Simulation summary

As measured, LiNbO3 (R3c) has a formation enthalpy of -2.774 eV/atom.
Q: What does r2SCAN+rVV10 give for LiNbO$_{3}$ [#63]?
A: The E$_{form}$ is -2.78 eV per atom.

Q: What does r2SCAN give for UBe [Cmcm]?
A: The E$_{form}$ is 0.17 eV per atom.

Task: estimate the r2SCAN result for Be₂Os(CN)₆ [P3̄1m].
Answer: mean atomic volume 11.6 Å³/atom

Task: estimate the r2SCAN result for KMnAlAs$_{2}$ [#119].
Answer: mean atomic volume 23.9 Å³/atom